Calculated properties

Calculations on alpha-aluminum phosphate with GGA-PBE yield a mean electron effective mass of 0.52 electron masses.

With GGA-PBE, we obtain for silicon nitride (Si<sub>3</sub>N<sub>4</sub>) in #227 (in the Ge<sub>3</sub>N<sub>4</sub> lattice) (remark: doubtful) a hole mass (harmonic mean over directions) of 0.819 m_e.

With GGA-PBE, we obtain for AuCuSnBi in P2/m (+0.8% uniaxial strain along [010]) (remark: doubtful) a uniaxial stress, positive in tension of 0.383 GPa.

With WC, we obtain for WCrB<sub>8</sub> in #12 ((010) in-plane biaxial strain of +2.4%, no out-of-plane cell relaxation) a density of states within about 0.2 eV of the Fermi level of 0.110 states/eV per atom.